Relaxed structures from a DFT study of W on Hf's site near the interface of amorphous HfO2 on monolayer WS2

They can include metastable forms and reference structures, such as a clean host or a free molecule. Learned potentials proposed many of the starting structures, and made any amorphous part.

A periodic cell (H8Hf45O96S32W17, charge +2), relaxed in r2SCAN+rVV10:
198
Lattice="12.6808 0 0 0 10.9819 0 0 0 19.6542" pbc="T T T"
S 1.294 1.322 1.534
S 4.449 1.325 1.534
S 7.62 1.324 1.511
S 10.812 1.33 1.544
S 6.034 4.066 1.518
S 9.229 4.057 1.522
S 12.399 4.058 1.524
S 1.3 6.813 1.517
S 7.622 6.814 1.51
S 10.808 6.802 1.495
S 2.887 9.571 1.53
S 6.033 9.565 1.547
S 9.217 9.578 1.527
S 12.406 9.569 1.498
S 2.87 4.061 1.55
S 4.439 6.828 1.553
W 2.871 0.411 3.106
W 6.041 0.412 3.097
W 9.206 0.419 3.083
W 12.394 0.396 3.092
W 1.29 3.147 3.111
W 4.463 3.152 3.101
W 7.628 3.156 3.073
W 10.811 3.164 3.1
W 2.872 5.896 3.102
W 6.045 5.899 3.084
W 9.213 5.9 3.066
W 12.394 5.898 3.075
W 1.298 8.642 3.078
W 7.62 8.639 3.08
W 10.821 8.637 3.05
W 4.458 8.652 3.112
S 6.057 4.075 4.646
S 9.209 4.08 4.644
S 7.634 6.813 4.639
S 10.794 6.814 4.617
S 9.225 9.534 4.597
S 12.392 9.535 4.625
S 1.273 1.308 4.66
S 4.461 1.324 4.668
S 7.623 1.335 4.652
S 10.787 1.317 4.655
S 2.887 4.069 4.674
S 12.39 4.09 4.658
S 1.29 6.816 4.651
S 4.466 6.808 4.662
S 2.865 9.557 4.667
S 6.054 9.562 4.67
H 8.974 10.086 6.673
H 11.379 7.381 6.899
H 9.005 3.373 7.145
O 2.47 2.02 7.233
O 12.003 10.678 7.339
O 12.057 2.568 7.365
H 6.258 5.371 7.449
O 12.195 7.483 7.411
O 9.2 10.716 7.37
Hf 10.733 1.168 7.535
O 1.662 4.776 7.646
O 6.415 6.307 7.658
O 3.5 6.899 7.739
O 5.314 3.816 7.781
O 8.944 2.811 7.939
O 4.228 9.689 7.923
O 1.966 9.648 8.143
O 5.134 1.039 8.264
Hf 1.04 2.845 8.34
Hf 3.623 4.689 8.313
Hf 3.095 0.547 8.366
O 11.071 4.949 8.389
O 7.501 8.963 8.51
Hf 12.568 9.251 8.487
Hf 0.129 5.801 8.594
Hf 6.612 2.583 8.677
W 3.224 8.27 8.799
Hf 5.954 10.212 8.903
O 1.381 7.504 9.128
O 7.48 0.664 9.229
O 1.119 1.118 9.32
Hf 7.194 7.026 9.274
O 10.456 0.709 9.439
O 9.09 6.415 9.386
O 10.692 8.839 9.41
Hf 9.069 10.061 9.415
O 3.067 3.205 9.54
O 7.446 4.419 9.553
Hf 9.598 4.372 9.617
O 5.131 8.083 9.578
O 0.7 4.245 9.98
O 3.642 5.613 10.107
O 3.214 0.161 10.35
O 12.165 6.551 10.415
O 0.444 9.69 10.402
O 5.938 2.543 10.527
O 11.14 3.197 10.578
O 3.027 8.272 10.749
O 8.433 8.536 10.849
O 5.841 10.548 10.828
O 8.561 2.666 10.972
Hf 10.177 7.342 10.96
O 6.511 6.28 11.095
Hf 1.176 0.514 11.232
Hf 10.318 1.571 11.322
Hf 0.82 7.904 11.254
O 8.862 10.94 11.315
Hf 2.826 4.041 11.422
O 10.232 5.336 11.378
Hf 4.611 6.855 11.412
Hf 7.106 1.098 11.469
Hf 6.819 4.188 11.561
Hf 12.177 4.684 11.665
Hf 4.075 10.225 11.928
O 1.492 5.545 11.969
O 1.787 2.325 12.077
O 11.605 8.258 12.126
O 12.048 0.771 12.201
O 4.829 4.471 12.178
O 5.216 8.582 12.463
O 2.111 10.266 12.52
Hf 8.258 9.324 12.777
O 4.598 0.703 13.037
O 6.837 2.507 13.028
O 8.175 4.724 13.02
O 9.268 7.415 12.994
O 1.498 7.934 13.072
O 3.727 6.62 13.242
O 7.164 10.93 13.225
O 9.798 1.729 13.288
O 12.31 3.599 13.362
O 9.955 9.853 13.526
O 2.784 4.061 13.638
O 12.178 6.176 13.646
Hf 1.776 6.112 14.039
Hf 11.039 7.969 14.101
Hf 11.174 0.398 14.162
Hf 1.337 2.626 14.164
O 6.004 6.012 14.187
Hf 8.539 3.072 14.288
Hf 8.048 6.324 14.406
Hf 5.06 7.839 14.379
O 7.193 8.359 14.405
Hf 1.608 9.493 14.425
Hf 5.917 0.935 14.504
Hf 4.622 4.537 14.481
O 12.247 9.618 14.555
O 1.718 0.587 14.678
O 3.571 9.164 14.849
O 4.787 2.556 15.135
O 9.987 6.204 15.143
Hf 11.557 4.819 15.19
O 0.934 4.587 15.323
O 12.442 1.805 15.356
O 1.391 7.574 15.411
O 7.536 1.838 15.538
O 10.184 3.31 15.462
O 7.797 4.569 15.508
O 3.386 5.794 15.534
O 5.715 10.308 15.663
O 10.179 0.581 15.822
O 9.928 8.743 15.886
O 2.273 2.644 16.115
O 11.981 6.619 16.385
O 5.239 7.826 16.399
O 7.852 6.966 16.483
O 5.288 4.554 16.602
Hf 7.092 8.93 16.644
Hf 1.286 0.769 16.739
O 1.642 9.716 16.662
Hf 3.895 9.552 16.882
Hf 11.224 2.135 17.057
Hf 4.237 2.512 17.111
Hf 10.164 7.147 17.13
O 11.826 4.143 17.168
O 8.085 10.574 17.154
O 3.346 0.578 17.309
Hf 1.232 4.033 17.309
Hf 7.204 5.112 17.346
Hf 0.821 7.774 17.278
O 12.073 0.165 17.414
Hf 10.258 10.223 17.372
Hf 7.758 1.602 17.519
Hf 3.803 6.029 17.492
O 3.06 7.957 17.829
O 5.807 1.602 17.901
O 1.611 5.969 17.874
O 0.545 2.264 18.021
O 11.587 8.494 17.959
O 3.25 4.041 18.077
O 9.752 1.312 18.208
O 7.836 3.478 18.151
O 9.163 5.699 18.245
O 8.921 8.55 18.249
O 5.652 9.507 18.159
O 5.68 6.104 18.538
H 5.833 10.383 18.534
H 9.534 4.924 18.685
H 5.849 6.838 19.141
H 8.807 8.417 19.197

A periodic cell (H8Hf45O96S32W17, charge +1, net moment 1 μB), relaxed in r2SCAN+rVV10:
198
Lattice="12.6808 0 0 0 10.9819 0 0 0 19.6542" pbc="T T T"
S 11.17 6.943 1.449
S 1.676 1.485 1.505
S 4.809 1.494 1.535
S 7.956 1.484 1.479
S 11.175 1.482 1.468
S 0.09 4.212 1.486
S 6.383 4.229 1.524
S 9.574 4.205 1.481
S 1.673 6.966 1.504
S 7.96 6.962 1.492
S 0.105 9.719 1.452
S 3.259 9.731 1.515
S 6.392 9.729 1.525
S 9.582 9.719 1.456
S 3.248 4.234 1.552
S 4.803 6.997 1.572
W 0.076 0.559 3.039
W 9.57 0.566 3.009
W 11.167 3.309 3.043
W 0.072 6.048 3.042
W 9.571 6.05 3.024
W 7.994 8.798 3.045
W 11.188 8.788 2.995
W 3.233 0.567 3.096
W 6.402 0.571 3.085
W 1.654 3.306 3.086
W 4.823 3.315 3.111
W 7.988 3.311 3.051
W 3.232 6.061 3.11
W 6.404 6.058 3.094
W 1.666 8.801 3.054
W 4.823 8.818 3.107
S 9.614 9.698 4.545
S 1.626 1.472 4.642
S 8.012 1.484 4.613
S 11.137 1.463 4.575
S 0.054 4.229 4.623
S 9.583 4.23 4.605
S 1.629 6.979 4.639
S 8.014 6.976 4.619
S 11.148 6.963 4.566
S 0.071 9.708 4.574
S 4.82 1.479 4.666
S 3.227 4.229 4.676
S 6.429 4.226 4.654
S 4.827 6.979 4.672
S 3.225 9.715 4.657
S 6.432 9.719 4.653
H 8.643 9.963 6.675
H 11.363 8.305 6.82
H 8.786 3.447 7.1
O 12.217 8.043 7.186
O 11.681 10.693 7.189
O 11.631 2.591 7.305
O 8.868 10.646 7.312
Hf 10.403 1.112 7.436
H 6.12 5.516 7.383
O 6.663 6.302 7.547
O 1.937 10.726 7.518
O 2.16 2.828 7.57
O 3.616 6.416 7.654
O 5.157 3.835 7.798
O 8.716 2.862 7.874
O 1.25 5.099 8.008
O 4.95 1.065 8.12
O 4.064 9.295 8.239
Hf 0.409 9.788 8.195
Hf 3.322 4.39 8.331
Hf 12.564 6.411 8.409
Hf 2.902 1.163 8.533
O 11.282 4.897 8.529
Hf 6.527 2.664 8.646
Hf 0.294 3.246 8.564
O 7.303 8.928 8.561
Hf 5.761 10.262 8.747
W 3.435 7.658 8.912
O 1.409 7.914 8.853
O 7.302 0.719 9.199
O 10.233 0.689 9.349
O 0.801 1.398 9.347
O 9.139 6.349 9.347
Hf 7.158 6.902 9.328
O 10.48 8.743 9.424
Hf 8.939 9.948 9.38
Hf 9.576 4.36 9.646
O 7.382 4.463 9.564
O 5.218 7.609 9.732
O 3.288 2.963 9.812
O 3.412 5.556 10.127
O 0.335 9.853 10.216
O 2.961 0.19 10.325
O 11.138 3.122 10.438
O 0.839 3.925 10.44
O 12.307 6.644 10.383
O 5.893 2.55 10.503
O 5.604 10.524 10.687
O 8.528 2.695 10.93
Hf 10.143 7.371 10.927
O 2.997 8.098 10.856
O 8.31 8.431 10.864
Hf 1.033 0.601 11.196
Hf 10.217 1.533 11.241
Hf 0.826 8.15 11.214
O 10.269 5.326 11.334
O 6.572 6.169 11.267
O 8.743 10.886 11.26
Hf 6.977 1.012 11.356
Hf 2.683 3.919 11.503
Hf 4.597 6.616 11.526
Hf 6.79 4.126 11.586
Hf 12.197 4.719 11.769
Hf 3.875 10.061 11.779
O 1.434 5.498 12.124
O 11.561 8.282 12.113
O 11.908 0.745 12.178
O 4.785 4.491 12.216
O 1.808 2.154 12.263
O 5.132 8.498 12.436
O 1.848 10.092 12.391
Hf 8.151 9.254 12.761
O 6.743 2.393 12.98
O 8.155 4.625 13.05
O 9.22 7.362 12.999
O 4.363 0.436 13.058
O 1.346 7.854 13.093
O 6.977 10.827 13.099
O 9.682 1.677 13.23
O 12.236 3.523 13.376
O 3.663 6.565 13.4
O 9.837 9.82 13.515
O 2.727 3.993 13.698
O 12.048 6.109 13.678
Hf 11.051 0.369 14.135
Hf 1.696 6.065 14.092
Hf 10.96 7.936 14.073
Hf 1.274 2.548 14.223
O 5.935 6.014 14.236
Hf 8.44 2.962 14.288
Hf 5.754 0.831 14.407
Hf 7.983 6.253 14.399
Hf 5.016 7.884 14.378
O 7.164 8.312 14.42
Hf 1.488 9.421 14.415
Hf 4.537 4.535 14.525
O 12.139 9.605 14.54
O 1.654 0.491 14.697
O 3.427 9.054 14.892
O 4.7 2.486 15.104
Hf 11.457 4.739 15.223
O 9.907 6.143 15.176
O 12.36 1.708 15.37
O 0.829 4.507 15.358
O 1.206 7.526 15.443
O 7.407 1.716 15.493
O 10.087 3.218 15.462
O 7.696 4.49 15.498
O 3.23 5.66 15.64
O 5.624 10.178 15.578
O 10.079 0.519 15.822
O 9.89 8.674 15.883
O 2.19 2.555 16.15
O 5.144 7.757 16.423
O 11.893 6.458 16.514
O 7.771 6.896 16.489
O 5.202 4.464 16.621
Hf 6.989 8.85 16.65
O 1.54 9.627 16.715
Hf 1.202 0.671 16.756
Hf 3.776 9.445 16.902
Hf 11.138 2.034 17.07
Hf 4.16 2.424 17.09
Hf 10.076 7.077 17.135
O 7.995 10.486 17.133
O 11.729 4.018 17.196
O 3.271 0.489 17.308
Hf 1.138 3.945 17.339
Hf 7.129 5.03 17.335
Hf 0.719 7.678 17.33
O 11.977 0.081 17.428
Hf 10.171 10.144 17.376
Hf 7.676 1.514 17.465
Hf 3.701 5.921 17.546
O 5.736 1.51 17.888
O 2.959 7.857 17.872
O 0.47 2.162 18.045
O 1.52 5.867 17.953
O 11.502 8.431 17.979
O 7.777 3.389 18.114
O 3.168 3.923 18.107
O 5.548 9.491 18.148
O 9.656 1.211 18.215
O 9.076 5.628 18.255
O 8.832 8.487 18.265
O 5.609 5.999 18.55
H 5.713 10.397 18.462
H 9.461 4.844 18.666
H 5.77 6.721 19.169
H 8.713 8.287 19.2

A periodic cell (H8Hf45O96S32W17, charge -1, net moment 1 μB), relaxed in r2SCAN+rVV10:
198
Lattice="12.6808 0 0 0 10.9819 0 0 0 19.6542" pbc="T T T"
S 1.327 1.337 1.529
S 4.474 1.346 1.54
S 7.612 1.363 1.454
S 6.06 4.088 1.519
S 9.257 4.066 1.516
S 12.425 4.064 1.522
S 1.337 6.82 1.513
S 7.655 6.839 1.5
S 10.841 6.802 1.475
S 2.93 9.588 1.527
S 6.076 9.595 1.544
S 9.277 9.614 1.536
S 12.459 9.575 1.491
S 10.83 1.322 1.562
S 2.898 4.078 1.552
S 4.476 6.851 1.551
W 10.899 8.62 3.042
W 2.894 0.429 3.107
W 12.451 0.386 3.088
W 6.087 0.452 3.096
W 9.131 0.496 3.082
W 1.318 3.159 3.112
W 4.488 3.175 3.103
W 7.649 3.158 3.07
W 10.836 3.174 3.098
W 2.907 5.913 3.101
W 6.079 5.924 3.081
W 9.243 5.915 3.055
W 12.417 5.908 3.069
W 1.341 8.651 3.072
W 4.5 8.676 3.108
W 7.664 8.664 3.07
S 10.802 1.315 4.644
S 6.087 4.099 4.645
S 9.237 4.096 4.64
S 1.323 6.825 4.648
S 7.675 6.841 4.628
S 10.822 6.814 4.617
S 12.445 9.539 4.622
S 9.284 9.569 4.574
S 1.301 1.324 4.667
S 4.488 1.343 4.667
S 7.615 1.383 4.707
S 2.913 4.088 4.675
S 12.414 4.099 4.655
S 4.503 6.833 4.661
S 2.906 9.569 4.665
S 6.101 9.585 4.664
H 8.989 10.101 6.665
H 11.335 7.436 6.904
H 8.977 3.402 7.153
O 2.47 2.071 7.251
O 11.931 10.687 7.292
O 12.02 2.6 7.36
H 6.275 5.423 7.426
O 12.171 7.529 7.382
O 9.161 10.745 7.364
Hf 10.704 1.195 7.52
O 1.611 4.792 7.64
O 6.688 6.294 7.56
O 5.311 3.88 7.828
O 4.285 9.803 7.809
O 8.918 2.829 7.939
O 3.657 6.69 7.867
O 1.914 9.808 8.1
O 5.158 1.096 8.287
Hf 3.583 4.724 8.347
Hf 3.103 0.6 8.374
Hf 1.004 2.882 8.351
O 11.02 5.014 8.371
Hf 12.623 9.298 8.433
O 7.553 8.959 8.498
Hf 0.122 5.848 8.595
Hf 6.596 2.602 8.668
W 3.253 8.344 8.667
Hf 5.965 10.191 8.867
O 1.329 7.513 9.121
O 7.485 0.661 9.253
O 1.017 1.153 9.32
Hf 7.193 7.004 9.275
O 10.438 0.73 9.433
O 9.111 6.439 9.44
O 10.703 8.845 9.421
Hf 9.084 10.051 9.408
O 2.975 3.179 9.614
O 7.464 4.438 9.578
Hf 9.609 4.405 9.618
O 5.307 8.116 9.558
O 0.575 4.272 9.909
O 3.71 5.484 10.251
O 3.156 0.286 10.381
O 0.394 9.745 10.381
O 5.953 2.546 10.531
O 12.193 6.566 10.477
O 11.117 3.195 10.597
O 3.016 8.435 10.737
O 5.769 10.583 10.797
O 8.435 8.532 10.869
O 8.547 2.657 11.002
Hf 10.208 7.351 10.964
O 6.434 6.226 11.112
Hf 1.145 0.555 11.21
Hf 4.556 7.051 11.215
Hf 0.856 7.993 11.196
Hf 10.296 1.57 11.321
O 8.866 10.925 11.326
Hf 7.101 1.067 11.44
O 10.253 5.343 11.395
Hf 2.977 3.968 11.509
Hf 6.835 4.172 11.581
Hf 12.201 4.676 11.657
Hf 4.017 10.243 11.889
O 1.511 5.377 12.007
O 1.769 2.311 12.135
O 12.023 0.777 12.221
O 11.623 8.286 12.155
O 4.905 4.147 12.358
O 5.177 8.622 12.496
O 2.039 10.26 12.508
Hf 8.254 9.292 12.778
O 8.2 4.682 13.049
O 9.28 7.393 13.009
O 1.546 7.886 13.031
O 4.524 0.674 13.093
O 6.886 2.422 13.06
O 3.763 6.521 13.085
O 7.113 10.863 13.19
O 9.794 1.703 13.307
O 12.289 3.587 13.398
O 9.94 9.837 13.549
O 2.796 4.018 13.734
O 12.193 6.165 13.658
Hf 1.808 6.075 13.995
Hf 11.055 7.944 14.093
Hf 11.166 0.372 14.157
Hf 1.321 2.604 14.175
O 6.031 5.945 14.199
Hf 8.54 3.025 14.313
Hf 4.998 7.715 14.317
Hf 8.055 6.294 14.41
O 7.173 8.314 14.392
Hf 1.608 9.46 14.399
Hf 5.915 0.903 14.477
Hf 4.661 4.456 14.472
O 12.25 9.597 14.566
O 1.717 0.553 14.694
O 3.564 9.109 14.842
O 4.802 2.504 15.178
Hf 11.57 4.792 15.185
O 9.996 6.172 15.152
O 0.951 4.58 15.344
O 12.439 1.767 15.373
O 1.365 7.544 15.38
O 10.193 3.279 15.482
O 7.809 4.539 15.53
O 3.477 5.89 15.456
O 7.532 1.801 15.576
O 5.71 10.324 15.7
O 10.179 0.549 15.831
O 9.925 8.714 15.893
O 2.263 2.603 16.138
O 11.986 6.574 16.408
O 5.247 7.808 16.352
O 7.859 6.942 16.489
O 5.291 4.525 16.615
Hf 7.077 8.896 16.596
Hf 1.28 0.73 16.742
O 1.647 9.681 16.653
Hf 3.909 9.524 16.852
Hf 11.219 2.105 17.064
Hf 4.232 2.468 17.132
Hf 10.172 7.121 17.135
O 11.83 4.109 17.176
O 8.075 10.529 17.174
O 3.342 0.539 17.321
Hf 1.23 4 17.317
Hf 0.832 7.746 17.253
O 12.069 0.134 17.428
Hf 7.206 5.083 17.352
Hf 3.818 6.016 17.449
Hf 10.253 10.192 17.377
Hf 7.738 1.557 17.555
O 1.635 5.945 17.843
O 3.075 7.931 17.806
O 11.609 8.472 17.945
O 5.792 1.587 17.954
O 0.542 2.229 18.032
O 3.254 4.027 18.058
O 9.744 1.282 18.21
O 7.829 3.447 18.155
O 9.17 5.663 18.24
O 5.659 9.403 18.157
O 8.965 8.519 18.273
O 5.677 6.114 18.52
H 5.859 10.232 18.615
H 9.537 4.901 18.703
H 5.837 6.882 19.083
H 8.873 8.432 19.229

A periodic cell (H8Hf45O96S32W17, net moment 2 μB), relaxed in r2SCAN+rVV10:
198
Lattice="12.6808 0 0 0 10.9819 0 0 0 19.6542" pbc="T T T"
S 1.282 1.31 1.53
S 4.434 1.317 1.539
S 7.576 1.335 1.454
S 9.216 4.041 1.52
S 12.381 4.039 1.524
S 2.855 4.05 1.548
S 6.021 4.061 1.519
S 1.291 6.796 1.512
S 7.615 6.815 1.504
S 10.797 6.781 1.481
S 2.886 9.561 1.527
S 6.033 9.567 1.547
S 9.229 9.586 1.542
S 12.413 9.551 1.495
S 10.786 1.297 1.569
S 4.433 6.824 1.55
W 10.853 8.6 3.048
W 2.852 0.402 3.106
W 6.049 0.426 3.097
W 12.409 0.361 3.092
W 9.088 0.468 3.088
W 1.276 3.134 3.111
W 4.446 3.148 3.1
W 7.608 3.129 3.073
W 10.793 3.15 3.102
W 2.863 5.885 3.097
W 6.037 5.897 3.081
W 9.2 5.89 3.06
W 12.375 5.884 3.07
W 1.296 8.626 3.073
W 4.456 8.65 3.109
W 7.619 8.637 3.076
S 6.043 4.07 4.644
S 9.194 4.07 4.644
S 1.281 6.799 4.647
S 7.63 6.813 4.632
S 10.779 6.791 4.619
S 9.235 9.542 4.582
S 12.402 9.514 4.626
S 1.262 1.3 4.668
S 4.447 1.317 4.664
S 10.76 1.292 4.651
S 7.573 1.358 4.713
S 2.871 4.062 4.67
S 12.374 4.076 4.655
S 4.458 6.803 4.659
S 2.863 9.543 4.663
S 6.054 9.56 4.667
H 8.975 10.103 6.658
H 11.307 7.428 6.872
H 8.971 3.391 7.139
O 2.491 2.095 7.252
O 11.964 10.713 7.297
O 12.029 2.604 7.375
H 6.271 5.409 7.43
O 12.128 7.531 7.374
O 9.184 10.728 7.367
Hf 10.706 1.202 7.5
O 1.638 4.811 7.648
O 6.614 6.305 7.587
O 5.302 3.877 7.845
O 8.921 2.828 7.935
O 3.602 6.786 7.928
O 4.236 9.78 7.864
O 1.923 9.775 8.064
O 5.155 1.084 8.286
Hf 1.016 2.891 8.345
O 11.018 5.009 8.348
Hf 3.109 0.616 8.368
Hf 3.595 4.729 8.377
Hf 12.564 9.291 8.437
O 7.538 8.974 8.499
Hf 0.101 5.845 8.566
Hf 6.609 2.603 8.675
W 3.163 8.371 8.71
Hf 5.957 10.198 8.884
O 1.293 7.576 9.07
O 7.486 0.663 9.248
O 1.09 1.158 9.318
Hf 7.197 7.033 9.266
O 10.443 0.735 9.421
O 9.107 6.44 9.425
O 10.704 8.857 9.42
Hf 9.079 10.07 9.406
O 3 3.209 9.613
O 7.47 4.426 9.572
Hf 9.612 4.4 9.606
O 5.276 8.128 9.581
O 0.575 4.284 9.89
O 3.755 5.507 10.256
O 3.198 0.218 10.364
O 12.193 6.569 10.444
O 0.424 9.746 10.371
O 5.964 2.542 10.538
O 11.128 3.199 10.584
O 3.016 8.29 10.666
O 5.81 10.573 10.814
O 8.44 8.541 10.865
O 8.565 2.661 10.996
Hf 10.196 7.349 10.963
O 6.493 6.243 11.115
Hf 1.182 0.547 11.211
Hf 0.821 7.98 11.206
Hf 10.321 1.571 11.314
Hf 4.638 7.02 11.289
O 8.88 10.934 11.326
O 10.26 5.345 11.38
Hf 7.122 1.079 11.456
Hf 3.004 3.987 11.526
Hf 6.868 4.167 11.586
Hf 12.211 4.677 11.648
Hf 4.075 10.28 11.937
O 1.53 5.388 11.99
O 1.82 2.307 12.124
O 11.624 8.285 12.139
O 12.056 0.779 12.202
O 4.936 4.193 12.353
O 5.185 8.63 12.512
O 2.093 10.24 12.49
Hf 8.273 9.302 12.784
O 8.226 4.693 13.048
O 9.292 7.4 13.005
O 1.55 7.894 13.019
O 4.584 0.736 13.071
O 6.915 2.441 13.062
O 3.771 6.543 13.101
O 7.138 10.877 13.206
O 9.822 1.714 13.298
O 12.321 3.589 13.379
O 9.965 9.843 13.541
O 12.206 6.17 13.637
O 2.824 4.031 13.728
Hf 1.824 6.085 13.995
Hf 11.066 7.95 14.101
Hf 11.192 0.382 14.151
Hf 1.347 2.61 14.169
O 6.046 5.962 14.19
Hf 8.569 3.041 14.316
Hf 8.07 6.305 14.415
Hf 5.018 7.731 14.36
O 7.185 8.325 14.398
Hf 1.629 9.464 14.397
Hf 5.959 0.922 14.507
Hf 4.686 4.47 14.49
O 12.272 9.6 14.55
O 1.736 0.559 14.674
O 3.589 9.137 14.843
O 10.011 6.178 15.147
O 4.823 2.511 15.182
Hf 11.592 4.806 15.177
O 0.972 4.594 15.333
O 12.463 1.78 15.362
O 1.401 7.555 15.372
O 10.22 3.292 15.474
O 7.82 4.548 15.528
O 3.503 5.908 15.459
O 7.561 1.816 15.582
O 5.73 10.331 15.701
O 10.204 0.559 15.819
O 9.946 8.72 15.884
O 2.282 2.615 16.127
O 12.004 6.609 16.37
O 5.264 7.819 16.376
O 7.878 6.951 16.489
O 5.309 4.54 16.611
Hf 7.102 8.908 16.621
O 1.662 9.694 16.642
Hf 1.296 0.744 16.733
Hf 3.925 9.544 16.865
Hf 11.241 2.121 17.058
Hf 4.247 2.48 17.138
Hf 10.191 7.13 17.135
O 11.851 4.133 17.165
Hf 0.849 7.763 17.248
O 8.1 10.548 17.159
O 3.354 0.554 17.321
Hf 1.249 4.014 17.311
O 12.091 0.144 17.415
Hf 7.228 5.095 17.359
Hf 10.274 10.206 17.369
Hf 3.834 6.032 17.461
Hf 7.759 1.571 17.57
O 1.648 5.961 17.832
O 3.086 7.949 17.806
O 5.808 1.596 17.948
O 11.624 8.478 17.942
O 0.556 2.243 18.019
O 3.268 4.043 18.054
O 9.77 1.293 18.202
O 7.852 3.458 18.157
O 9.189 5.674 18.238
O 5.676 9.437 18.16
O 8.973 8.536 18.258
O 5.694 6.107 18.525
H 5.869 10.268 18.619
H 9.554 4.923 18.721
H 5.856 6.821 19.154
H 8.883 8.473 19.218

A periodic cell (H8Hf45O96S32W17), relaxed in r2SCAN+rVV10:
198
Lattice="12.6808 0 0 0 10.9819 0 0 0 19.6542" pbc="T T T"
S 0.183 9.728 1.429
S 1.734 1.496 1.512
S 4.873 1.507 1.549
S 8.008 1.493 1.489
S 11.234 1.492 1.473
S 0.152 4.218 1.488
S 3.322 4.244 1.546
S 6.448 4.235 1.538
S 9.641 4.211 1.468
S 1.733 6.974 1.507
S 8.017 6.972 1.503
S 11.222 6.955 1.458
S 3.324 9.741 1.518
S 6.463 9.746 1.515
S 9.642 9.723 1.459
S 4.86 7.013 1.588
W 0.128 0.541 3.035
W 9.624 0.57 3.008
W 11.218 3.324 3.045
W 9.619 6.033 3.027
W 0.13 6.053 3.04
W 8.041 8.812 3.05
W 11.28 8.823 2.992
W 3.293 0.573 3.098
W 6.458 0.562 3.095
W 1.732 3.331 3.087
W 4.879 3.329 3.121
W 8.072 3.333 3.059
W 3.281 6.053 3.114
W 6.461 6.062 3.104
W 1.72 8.812 3.052
W 4.907 8.849 3.111
S 9.68 9.703 4.541
S 1.68 1.482 4.631
S 8.077 1.495 4.619
S 11.196 1.471 4.574
S 0.116 4.237 4.621
S 9.655 4.239 4.627
S 1.685 6.99 4.634
S 8.076 6.986 4.619
S 11.202 6.976 4.553
S 0.149 9.718 4.592
S 4.878 1.49 4.668
S 3.293 4.241 4.694
S 6.494 4.232 4.661
S 4.879 6.994 4.67
S 3.286 9.722 4.654
S 6.502 9.731 4.676
H 8.643 9.949 6.648
H 11.448 8.271 6.685
H 8.757 3.454 7.086
O 12.241 8.048 7.188
O 11.681 10.709 7.207
O 11.591 2.596 7.337
H 6.105 5.544 7.346
O 8.854 10.608 7.316
Hf 10.373 1.108 7.385
O 1.946 10.71 7.545
O 2.131 2.835 7.578
O 6.654 6.314 7.557
O 3.586 6.426 7.659
O 5.135 3.852 7.811
O 8.686 2.889 7.876
O 1.226 5.099 8.023
O 4.922 1.086 8.116
Hf 0.399 9.785 8.19
Hf 3.295 4.398 8.325
O 4.068 9.263 8.257
Hf 12.539 6.409 8.404
Hf 2.879 1.177 8.535
O 11.26 4.9 8.533
Hf 6.509 2.686 8.64
Hf 0.267 3.246 8.571
O 7.27 8.927 8.584
Hf 5.755 10.296 8.723
W 3.416 7.656 8.926
O 1.405 7.887 8.886
O 7.28 0.73 9.184
O 10.19 0.701 9.319
O 9.122 6.347 9.349
Hf 7.14 6.898 9.337
O 0.784 1.4 9.354
O 10.468 8.739 9.432
Hf 8.928 9.941 9.368
Hf 9.555 4.356 9.636
O 7.357 4.475 9.574
O 5.185 7.555 9.736
O 3.268 2.976 9.815
O 3.378 5.566 10.128
O 0.327 9.844 10.214
O 2.948 0.196 10.328
O 11.116 3.122 10.435
O 12.28 6.641 10.381
O 5.875 2.553 10.499
O 0.813 3.922 10.451
O 5.585 10.524 10.668
O 8.506 2.692 10.92
Hf 10.126 7.366 10.93
O 2.987 8.103 10.868
O 8.296 8.424 10.867
Hf 1.017 0.595 11.198
Hf 10.195 1.525 11.219
Hf 0.806 8.14 11.216
O 8.719 10.882 11.248
Hf 6.957 1.012 11.347
O 10.245 5.321 11.335
O 6.561 6.17 11.289
Hf 2.655 3.923 11.503
Hf 4.58 6.604 11.54
Hf 6.772 4.125 11.591
Hf 12.171 4.721 11.773
Hf 3.861 10.059 11.772
O 1.409 5.508 12.125
O 11.546 8.278 12.114
O 11.884 0.74 12.163
O 4.763 4.49 12.213
O 1.789 2.152 12.264
O 5.121 8.496 12.433
O 1.837 10.091 12.393
Hf 8.129 9.248 12.759
O 6.725 2.389 12.976
O 9.204 7.357 13.003
O 4.35 0.43 13.053
O 8.14 4.618 13.051
O 1.328 7.855 13.097
O 6.958 10.825 13.091
O 9.661 1.677 13.215
O 12.218 3.522 13.376
O 3.642 6.568 13.409
O 9.816 9.818 13.506
O 2.703 3.997 13.697
O 12.026 6.108 13.683
Hf 11.027 0.372 14.126
Hf 1.673 6.066 14.098
Hf 10.938 7.937 14.077
Hf 1.254 2.548 14.224
O 5.914 6.016 14.231
Hf 8.421 2.955 14.29
Hf 5.737 0.824 14.409
Hf 7.964 6.248 14.401
Hf 5.003 7.893 14.38
O 7.149 8.307 14.42
Hf 1.467 9.421 14.418
Hf 4.515 4.539 14.531
O 12.118 9.61 14.529
O 1.635 0.49 14.694
O 3.404 9.049 14.894
O 4.676 2.479 15.095
Hf 11.435 4.736 15.231
O 9.887 6.138 15.18
O 12.338 1.706 15.362
O 0.807 4.505 15.361
O 1.171 7.526 15.446
O 7.388 1.708 15.493
O 10.068 3.212 15.455
O 7.671 4.485 15.494
O 3.204 5.658 15.644
O 5.603 10.162 15.567
O 10.06 0.512 15.813
O 9.877 8.666 15.877
O 2.165 2.553 16.146
O 5.122 7.748 16.422
O 11.87 6.447 16.528
O 7.752 6.888 16.487
O 5.179 4.461 16.605
Hf 6.967 8.836 16.667
O 1.518 9.625 16.712
Hf 1.181 0.668 16.754
Hf 3.754 9.44 16.905
Hf 11.117 2.025 17.069
Hf 4.137 2.421 17.084
Hf 10.056 7.074 17.143
O 7.975 10.478 17.109
O 11.707 4.008 17.194
O 3.251 0.485 17.295
Hf 1.116 3.941 17.346
Hf 7.111 5.022 17.342
Hf 0.696 7.675 17.34
O 11.957 0.075 17.415
Hf 10.149 10.14 17.378
Hf 7.651 1.5 17.472
Hf 3.679 5.917 17.554
O 5.711 1.506 17.872
O 1.499 5.863 17.949
O 2.932 7.853 17.862
O 0.446 2.153 18.037
O 11.477 8.434 17.971
O 7.766 3.376 18.095
O 3.145 3.918 18.098
O 5.524 9.482 18.145
O 9.637 1.194 18.202
O 9.051 5.622 18.247
O 8.805 8.488 18.259
O 5.584 5.967 18.542
H 5.688 10.37 18.505
H 9.434 4.875 18.726
H 8.688 8.306 19.2
H 5.707 6.545 19.309
